Computed values

Q: What does r2SCAN+rVV10 give for Bi2InZr2 [P4/mbm, no. 127]?
A: The small-sphere absorption in water over the 400–700 nm range is 11 μm²/μm³ and the small-sphere absorption in water over the 700–1350 nm range is 4.4 μm²/μm³.

Q: What does r²SCAN give for Ni3Ge [P6_3/mmc, no. 194]?
A: The small-sphere absorption in water over the 400–700 nm range is 22 μm²/μm³ and the small-sphere absorption in water over the 700–1350 nm range is 3.9 μm²/μm³.

Q: What does r²SCAN give for ZrNi15Si4 [P4/mmm]?
A: The small-sphere absorption in water over the 400–700 nm range is 15 μm²/μm³ and the small-sphere absorption in water over the 700–1350 nm range is 2.6 μm²/μm³.

Task: estimate the r²SCAN result for Nb5Se2S2 [C2/m].
Answer: small-sphere absorption in water over the 400–700 nm range 15 μm²/μm³ and small-sphere absorption in water over the 700–1350 nm range 5.6 μm²/μm³

Q: What does r²SCAN give for V4FeRu [P4/mmm]?
A: The small-sphere absorption in water over the 400–700 nm range is 8.2 μm²/μm³ and the small-sphere absorption in water over the 700–1350 nm range is 3.6 μm²/μm³.

Task: estimate the r²SCAN result for GaRhMnCr [F-43m, no. 216].
Answer: small-sphere absorption in water over the 400–700 nm range 12 μm²/μm³ and small-sphere absorption in water over the 700–1350 nm range 5.8 μm²/μm³

Q: What does r²SCAN give for ordered ScSb0.75As0.25 [Cmmm, no. 65]?
A: The small-sphere absorption in water over the 400–700 nm range is 12 μm²/μm³ and the small-sphere absorption in water over the 700–1350 nm range is 4.6 μm²/μm³.

Task: estimate the r²SCAN result for In5RuLa [P4/mmm, no. 123].
Answer: small-sphere absorption in water over the 400–700 nm range 14 μm²/μm³ and small-sphere absorption in water over the 700–1350 nm range 5.9 μm²/μm³

Q: What does r²SCAN give for Pd2La3Ge3 [Cmcm, no. 63]?
A: The small-sphere absorption in water over the 400–700 nm range is 15 μm²/μm³ and the small-sphere absorption in water over the 700–1350 nm range is 6.4 μm²/μm³.

Q: What does r²SCAN give for YRuGe [I4/mmm]?
A: The small-sphere absorption in water over the 400–700 nm range is 13 μm²/μm³ and the small-sphere absorption in water over the 700–1350 nm range is 4.0 μm²/μm³.

Task: estimate the r²SCAN result for AlNiZr2 [P2_1/m, no. 11].
Answer: small-sphere absorption in water over the 400–700 nm range 13 μm²/μm³ and small-sphere absorption in water over the 700–1350 nm range 5.3 μm²/μm³

Q: What does r²SCAN give for GaZn2Ca3 [P4/mmm, no. 123]?
A: The small-sphere absorption in water over the 400–700 nm range is 29 μm²/μm³ and the small-sphere absorption in water over the 700–1350 nm range is 6.0 μm²/μm³.